[r²SCAN] Al_Ni substitutional defect at the coincidence-site interface of NiAl(110) and cubic (3C) SiC(111) with Si termination, 1.16 nm² per antisite atom, 10:14 surface unit cells, rotation angle 10.9°, misfit strains of 1.4% and -0.6% taken up by SiC (remark: this method missed its lab check; an idealized interface, with no sites tried inside the SiC; includes a transfer of charge that parted faces wouldn't have): Rice–Wang ΔW per antisite atom segregated to the SiC fracture surface (negative if embrittling) = -1.05 eV, change in the ideal work of separation per unit area, antisite on the SiC fracture surface = -0.15 J/m²